Calculated properties

Calculations on TaN [P-62m] (ε polymorph, pulled along [0001] with the five other stress components held at zero) with r2SCAN meta-GGA yield a volume change at 1% tensile strain of 0.6 %, a volume change at 2.5% tensile strain of 1.4 %, a volume change at 5% tensile strain of 2.9 %, a volume change at 7.5% tensile strain of 4.3 %, a volume change at 10% tensile strain of 5.6 % and a volume change at 12.5% tensile strain of 7.1 %.
Calculations on BaF2 [Fm-3m] (CaF2-type, under pure shear stress on (111) along [11-2]) with r2SCAN meta-GGA yield a change in volume when sheared to 21% strain of -0.3 % and a change in volume when sheared to 24.5% strain of -0.2 %.
Calculations on CuBe [Pm-3m] (under [111] uniaxial tensile stress) with r2SCAN meta-GGA (remark: past the first instability in r2SCAN) yield a volume change at 12.5% tensile strain of 7.9 %, a volume change at 15% tensile strain of 9.3 %, a volume change at 17.5% tensile strain of 10.4 %, a volume change at 20% tensile strain of 11.7 %, a volume change at 22.5% tensile strain of 12.8 % and a volume change at 25% tensile strain of 13.9 %.
Calculations on LiF [Fm-3m] ((111)[11-2] shear loading, all other σij = 0) with r2SCAN meta-GGA (remark: past the first instability in r2SCAN) yield a change in volume when sheared to 21% strain of 5.1 %, a change in volume when sheared to 24.5% strain of 7.0 %, a change in volume when sheared to 28% strain of 9.1 %, a change in volume when sheared to 31.5% strain of 11.3 %, a change in volume when sheared to 35% strain of 13.7 % and a change in volume when sheared to 38.5% strain of 16.2 %.
With r2SCAN meta-GGA, we obtain for NiSi [Pnma] (MnP prototype, b < a < c setting, uniaxial deformation normal to the (001) plane, in-plane lattice fixed) (remark: the structure may change to another form before the highest stress; past the first instability in r2SCAN) a volume change at 30% tensile strain of 30.0 %, a volume change at 33% tensile strain of 33.0 %, a volume change at 34.5% tensile strain of 34.5 % and a volume change at 36% tensile strain of 36.0 %.
With r2SCAN meta-GGA, we obtain for ZnO [P63mc] (wurtzite, uniaxial strain perpendicular to the (0001) plane, in-plane lattice parameters fixed) a volume change at 1.2% tensile strain of 1.2 %, a volume change at 3% tensile strain of 3.0 %, a volume change at 6% tensile strain of 6.0 %, a volume change at 9% tensile strain of 9.0 %, a volume change at 12% tensile strain of 12.0 % and a volume change at 13.5% tensile strain of 13.5 %.
With r2SCAN meta-GGA, we obtain for a periodically ordered alloy containing 1 Te_Si per 16 Si lattice sites in Si [Fd-3m] (electrically neutral R3m cell of Si15Te, shear loading along [11-2] on (111), fully relaxed apart from the imposed shear) (remark: the cell distorts with no load, and only one orientation of that was followed; a metastable form, as the cell has a lower one with no load) a change in volume when sheared to 1.4% strain of 0.0 %, a change in volume when sheared to 3.5% strain of 0.0 %, a change in volume when sheared to 7% strain of -0.1 %, a change in volume when sheared to 8.8% strain of -0.2 %, a change in volume when sheared to 9.6% strain of -0.3 % and a change in volume when sheared to 10.1% strain of -0.3 %.
Calculations on SiO2 [P41212] (α-cristobalite structure, in shear on (001) along [010], other stresses relaxed) with r2SCAN meta-GGA yield a change in volume when sheared to 6.1% strain of -0.6 % and a change in volume when sheared to 6.6% strain of 0.0 %.